- reaction ZrI2* → ZrI* + I* on Si-terminated ZrSi2(021) (axes c < a < b): rev-vdW-DF2 length of the breaking Zr-I bond in the transition state 3.19 Å, magnitude of the TS imaginary frequency with the slab atoms held fixed 31 cm^-1, Bader charge on the adsorbate in the transition state (net) 0.39 e, E_ZPE(TS) − E_ZPE(IS) -0.01 eV